DFT results

Ti5Os4 [R-3], interstitial O by r²SCAN => interstitial oxygen binding energy 2.90 eV, volume change on inserting one O atom 6.2 Å^3, difference in total cell magnetic moment (with minus without one interstitial O atom) 1.64 μ_B
K<sub>2</sub>Nb<sub>3</sub>Se<sub>6</sub> (potassium niobium selenide) [P6<sub>3</sub>/mcm] by r²SCAN => atomic volume 24.6 A^3/atom
Fe5Pt4Au [P4/m], (211) surface, slab: large by RPBE => O adsorption energy (RPBE) 0.13 eV
NaCa<sub>2</sub>YTe<sub>4</sub> (sodium calcium yttrium telluride) [P2/m] by r2SCAN+rVV10 => ρ<sub>calc</sub> 4.67 g/cm^3, ΔE vs. competing phases 35 meV/atom, cohesion energy 4.21 eV per atom
KCaAgSnO4 [P21/c] by HSE => calculated E<sub>gap</sub> 2.94 eV
Ta<sub>3</sub>W<sub>3</sub>Re<sub>2</sub>C<sub>5</sub>N<sub>3</sub> [Pmm2] by r²SCAN => calculated E<sub>gap</sub> 0.00 eV
Mg<sub>4</sub>Pd<sub>7</sub>Bi intermetallic [P4/nmm] by GGA-PBEsol => bulk modulus B<sub>0</sub> 76 GPa
KCa<sub>4</sub>Hg<sub>2</sub>TlC<sub>16</sub> [P-3m1] by r2SCAN+rVV10 => E<sub>form</sub> -0.15 eV per atom